Q: What does DFT (PBEsol) give for Hf2AlN MAX phase?
A: The density of states within about 0.2 eV of the Fermi energy is 0.344 states/eV per atom, the G_Hill is 115.0 GPa, the Young's modulus (Voigt–Reuss–Hill average) is 279.6 GPa, the elastic stiffness constant C11 is 314.1 GPa, the elastic stiffness constant C12 is 82.64 GPa and the elastic stiffness constant C13 is 102.4 GPa.

Q: What does rMS-RPBEl give for tetragonal Y2PtIn (space group P4/mmm, no. 123)?
A: The density of states within about 0.2 eV of the Fermi energy is 0.600 states/eV per atom and the average electron speed at the Fermi level is 5.062 10⁵ m/s.

Q: What does DFT (PBEsol) give for tetragonal Sc2AgGa(110) surface (space group P4/mmm, no. 123) (9.3 Å thin film)?
A: The density of states within about 0.2 eV of the Fermi energy is 0.939 states/eV per atom.

Task: estimate the AM05 result for trigonal ordered Hf0.25Zr0.75Sb0.5P0.5(11-20) surface (space group P3m1, no. 156) (7.6 Å thin film).
Answer: density of states within about 0.2 eV of the Fermi energy 0.549 states/eV per atom

Q: What does r2SCAN meta-GGA give for the (001) surface of MgY2 (space group Cmcm) (5.4 Å film)?
A: The density of states within about 0.2 eV of the Fermi energy is 1.245 states/eV per atom.

Task: estimate the rev-vdW-DF2 result for monoclinic ZrSeTe (space group C2/m, no. 12).
Answer: density of states within about 0.2 eV of the Fermi energy 0.175 states/eV per atom

Task: estimate the HSE12s+SOC result for tetragonal Ta3Ru2Al(110) surface (space group P4/mmm, no. 123) (6.3 Å thin film).
Answer: density of states within about 0.2 eV of the Fermi energy 0.533 states/eV per atom

Q: What does r2SCAN meta-GGA give for the (010) surface of CrRu5 (space group Cm) (8.0 Å film)?
A: The density of states within about 0.2 eV of the Fermi energy is 1.132 states/eV per atom.

Task: estimate the DFT (PBEsol) result for the (11-20) surface of Ca2BiSb (space group R3m) (7.3 Å film).
Answer: density of states within about 0.2 eV of the Fermi energy 0.651 states/eV per atom

Q: What does r2SCAN meta-GGA give for monoclinic Sc2Cu2Zn3 (space group C2/m, no. 12)?
A: The density of states within about 0.2 eV of the Fermi energy is 0.539 states/eV per atom.

Q: What does r2SCAN+D3(BJ)-ATM+SOC give for tetragonal ScHf4N4(001) surface (space group I4/m, no. 87) (6.7 Å thin film)?
A: The density of states within about 0.2 eV of the Fermi energy is 0.442 states/eV per atom.

Q: What does r2SCAN+rVV10 give for orthorhombic CaLa2Ni2(110) surface (space group Cmmm, no. 65) (12.1 Å thin film)?
A: The density of states within about 0.2 eV of the Fermi energy is 1.014 states/eV per atom.